sphalerite (ZnS), Sc substitutional on Zn (ScZn) by DD-RSH-CAM (remark: this method missed its lab check on levels) -> PL FWHM (300 K, hole capture, initial charge 0) 0.34 eV